Calculated properties

formula  symmetry  system  theory  remark  result
Ru replacing Co at the commensurate interface of B20 CoSi(001) with O-terminated α-quartz SiO2(0001)  -  1 solute per 1.54 nm², 8:7 surface unit cell match, twist angle 0°, SiO2 strain 2.9% and 1.8%  r2SCAN  not checked against measurements; an idealized interface, with no sites tried inside the SiO2; the partner has distorted; r2SCAN probably overstates its magnetism; the host has moments that may be an artifact; the interface was relaxed in a higher electronic state  energy change on moving the solute from a substitutional site in bulk CoSi to the most stable segregation site -0.72 eV
AlN(10-10) passivated with one OH group on every outermost Al and one H atom on every outermost N  -  band of the antisymmetric Al-N stretch of NH bonded to three Al (one mode per cell) at the reacting site after the step O-H* + HfCl4 → O-HfCl3* + HCl, cell covering 0.9 square nanometres  PBEsol  the product may have lower forms  average bond length for the stretching mode 1.882 Å
Ge(110):H with one H per top Ge  -  etch step (*Ge)(*GeH)GeBr2 + Br2(g) → (*Ge)GeBr3 + *GeHBr (Br2 breaking the Ge-Ge chain bond; once the site has reacted with 1 HBr), simulation cell with a 1.36 nm² cross-section parallel to the surface  rev-vdW-DF2//r2SCAN+rVV10  not checked against measurements; other bonds change too  energy of reaction, separated reactants to product -2.01 eV
monoclinic HfO2  P21/c  N on O's site next to Sr on Hf's site, in its lowest form at each charge  r2SCAN  not checked against measurements  trap level E_t − E_v (+3/+2) 0.33 eV; pressure coefficient of ε(+3/+2) − E_V -7 meV/GPa; pressure coefficient of the energy separation from the (+3/+2) level up to the CBM 12 meV/GPa
a rearranged form of bare monoclinic ZrO2(001), after replacing 5.6 O per nm² by 2 Cl each  -  1.07 nm² cell  r2SCAN+rVV10  a rebuilt layer, which a real surface needn't reach  number of cleaved back bonds in the supercell 5
bixbyite indium oxide  -  Mo_{In}-Si_{In}, charge +2, spin 1, on the In site with 6 O at a mean 2.19 Å and the In site with 6 O at a mean 2.19 Å, about C1 symmetry, nucleus: In with 6 O at 2.12 to 2.33 Å, 3.4 Å from the atom with the most spin  DD-PBE0 on HSE06 geometries  rough, as it's sensitive to the k-mesh; the isotropic part lacks core polarization  isotropic part of the ¹¹⁵In hyperfine interaction 56.0 MHz; axial hyperfine parameter b for indium-115 (with A∥ = a + 2b) 1.02 MHz
bare GaAs(001)-c(4×4) (β structure)  -  reaction Sb(CH3)3(g) → Sb(CH3)2* + CH3* (dissociative adsorption) at the two atoms of one dimer (bare As and bare As), dimer in the middle position of its block, in-plane cell area 1.28 nm²  r2SCAN+rVV10  this method missed its lab check on barriers; one fragment hasn't reached its own site  activation barrier relative to the adsorbed state 2.32 eV; transition state energy with respect to the isolated reactants 1.80 eV; overall reaction barrier, maximum energy rise from any state to a subsequent state 2.32 eV
amorphous HfO2 on monolayer WSe2  -  O atom (bonded to 4 Hf at 2.12 to 2.26 Å; 2.4 Å from the defect's centre; 6.5 Å into the amorphous HfO2 from the interface) at an O vacancy (charge 0; 4.2 Å into the amorphous HfO2 from the interface) in a stack  HSE06 ΔSCF on HSE06+D3(BJ) geometries  atoms' shifts narrowly missed their lab check; one small model of the interface  O 1s CLS vs. mean BE inside defect-free a-HfO2 0.22 eV
layered Ruddlesden-Popper perovskite Ba4Ti3O10  -  biaxially strained (001) film (+2%), Fmm2 phase  PBEsol  not checked against measurements  lowest non-acoustic phonon frequency at the gamma point (34-atom cell, LO-TO splitting omitted) 63 cm^-1; highest zone-centre optical phonon frequency in the 34-atom cell without LO-TO splitting 753 cm^-1
Li_i in amorphous Ni60Nb40  -  starting positions at the largest voids, after relaxation, mean over sites  RPBE on r2SCAN geometries  the same calculation in r2SCAN missed its lab check; a learned potential made the glass; some hops don't start from their lowest state; single hops understate the barrier to diffusion  lowest single-hop migration barrier 0.92 eV
wurtzite GaN  P63mc  P on N's site next to interstitial F, net spin 0 μB at charge +3 and 1 μB at charge +2, in a metastable form at charge +2  HSE06 + one-dimensional multiphonon theory  it has rearranged away from the named sites; one charge is never the lowest (negative U); from an extrapolated curve; near or past the s-wave limit, so it only shows fast capture; such values missed their lab check badly, and real capture can be far faster  σ_n (direct multiphonon, 300 K, q = +3) 7.4e-12 cm²; σ_n (direct multiphonon, 150 K, q = +3) 1.8e-11 cm²; σ_n (direct multiphonon, 450 K, q = +3) 4.3e-12 cm²; nonradiative electron capture coefficient at room temperature, direct multiphonon emission, for a center initially in charge state +3 0.00019 cm³/s; local Arrhenius activation energy of the electron-capture cross-section σ_n at about 300 K, trap charge +3 before capture -0.03 eV
reaction NH3* + Cl* → NH2* + HCl* on Al-terminated NiAl(100)  -  -  harmonic transition-state theory on RPBE//rev-vdW-DF2  a lower minimum lies just before the saddle; a reactant or product has no intact minimum  base-10 logarithm of the per-site forward rate constant in s⁻¹ at 200 °C and unit coverages -5.8; base-10 logarithm of the per-site forward rate constant in s⁻¹ at 300 °C and unit coverages -2.7; base-10 logarithm of the per-site forward rate constant in s⁻¹ at 400 °C and unit coverages -0.5
third transition state in the aqueous cleavage of the Si-O bond of Si(OSiH3)(OH)F-OSiH3 (a cluster model of SiO2) by HF with H3PO4  -  3 further explicit waters, etchant at 1 mol/L, its parts already together, associative path; at this point: Si-O breaks  B3LYP-D4/C-PCM  -  interatomic distance r(Si-O) for the bond to the departing group 2.222 Å; imaginary-mode frequency ν_i (magnitude) 149 cm^-1
reaction of adsorbed cyclo[CCH2CH2CHCHCH2CH2CH] with adsorbed O to adsorbed cyclo[CCH2CH2CHCHCH2CHCH] and OH on Rh(100)  -  -  rev-vdW-DF2  not checked against measurements  reaction energy E_rxn, non-interacting separate adsorbates -0.62 eV
restructured clean β-Ga2O3(010) after a surface uptake of 10.2 HCl nm⁻²  -  simulation cell with a 1.37 nm² cross-section parallel to the surface  r2SCAN+rVV10  a rebuilt layer, which a real surface needn't reach  vacuum-level shift ΔE_vac from the unmodified surface, with the slab-interior potential as reference 0.28 eV
HZO  Pc, No. 7  La_{Zr}-Ta_{Hf}, polar orthorhombic phase, Hf and Zr in alternate (001) planes, charge -1, spin 1/2, about C1 symmetry, nucleus: La with 8 O at 2.25 to 2.93 Å, part of the defect, 3.74 Å from the atom with the most spin  HSE06  hardly checked against measurements for such a metal; the isotropic part lacks core polarization  principal ¹³⁹La hyperfine coupling of smallest magnitude 0.54 MHz; intermediate-magnitude principal value of the ¹³⁹La hyperfine tensor -0.55 MHz; principal ¹³⁹La hyperfine coupling of largest magnitude -0.93 MHz
TaI5* + Si* → TaI4* + SiI* on Si-terminated TaSi2(10-12) with a Si precoverage of 11.8 per nm²  -  1.53 nm² of surface per periodic cell  optB88-vdW//rev-vdW-DF2  the same calculation in rev-vdW-DF2 missed its lab check on clean surfaces' barriers; an adsorbed state may be short-lived; the surface itself rearranges; the barrier may be too high, as the path starts above the reactants' lowest state  activation energy relative to the separately adsorbed reactants 0.84 eV
alpha-quartz silica  -  Hf_{Si}-S_{O}, lowest-energy configuration for each charge state  r2SCAN  not checked against measurements  trap level E_t − E_v (+1/0) 1.34 eV; pressure coefficient of ε(+1/0) − E_V 97 meV/GPa; pressure coefficient of the energy separation from the (+1/0) level up to the CBM -4 meV/GPa
zinc-blende GaP  F-43m  Cr on Ga's site, charge -1, 4 unpaired electrons, no free-carrier scattering  HSE06 (partly with r2SCAN force constants) + T-matrix and Boltzmann transport  the same calculation in r2SCAN missed its lab check on dopants that give free carriers; the defect's scattering is probably a little low; leaves out scattering by the defect's spin or reorientation; rough, as its electronic state depends on the k-points  critical defect concentration for a 10% drop in κ_L at room temperature 7.2e+17 cm⁻³; critical defect concentration for a 50% drop in κ_L at room temperature 1.5e+19 cm⁻³
Zr_i in amorphous MoN  -  starting positions at the largest voids, after relaxation, mean over sites  RPBE on r2SCAN geometries  not checked against measurements; a learned potential made the glass; the glass settled further at some sites  formation energy in the Zr-rich limit (bulk Zr reference) -2.01 eV
the reaction Ru(CH2CHCHCH2)(PhEt)* → Ru(CH2CHCHCH2)* + PhEt* on Ru(10-15) precovered with 5.9 O per nm²  -  1.69 nm² cell, PhEt: ethylbenzene  rev-vdW-DF2  this method missed its lab check on clean surfaces' barriers; the layer rearranges into a higher form than its reference, and a lower one may exist; the search may have missed a lower arrangement of the layer; a lower path, on which other bonds change too, may exist; only an estimate, as no saddle converged  activation energy (E_a) relative to the adsorbed reactant state 0.52 eV; transition-state energy relative to the gas-phase reactant -2.42 eV
HfO2/SiO2 dielectric stack on the (001) surface of Si0.75Ge0.25 constrained in plane to the Si lattice constant  -  Si atom (bonded to 2 H at 1.48 to 1.50 Å, 1 O at 1.65 Å and 1 Ge at 2.38 Å; bonded to the added H; 0.3 Å into the amorphous SiO2 from the Si0.75Ge0.25/SiO2 interface at the channel's lower face) at interstitial H (charge -1; 1.3 Å into the amorphous SiO2 from the Si0.75Ge0.25/SiO2 interface at the channel's lower face) in a stack  HSE06 ΔSCF  atoms' shifts narrowly missed their lab check; one small model of the interface; the alloy is an ordered stand-in; the frozen core made Si's shifts 12% too large in test molecules; includes this model's interface dipole  ΔBE(Si 2p) vs. the interior average of defect-free Si0.75Ge0.25 0.72 eV
uncoated beta-Mo2N(001)  -  ordered monolayer of the amine C8H19N (R-NH2 → RNH2*, R = octyl), coverage 5.54 molecules nm⁻², 1 per surface cell  rev-vdW-DF2  r2SCAN+rVV10's magnetism here may be an artefact  number of tail bonds in the gauche conformation 0 per cell; average number of bonds to the surface 1 per molecule; bond length between the molecule's anchoring N atom and the substrate Mo 2.30 Å
a-InGaZnO (In:Ga:Zn = 1:3:6)  -  O atom (bonded to 2 In and 2 Zn; 3.87 Å from the defect) at an O vacancy (charge +2; the missing O was bonded to 3 In and 1 Zn; nearest metals Zn at 2.4 Å, In at 2.4 Å, In at 2.5 Å, In at 2.7 Å and In at 2.9 Å)  HSE06 on r2SCAN geometries  such values missed their lab check; a learned potential made the glass; includes a lasting rearrangement of the glass  ¹⁷O quadrupole coupling constant (C_Q) -3.03 MHz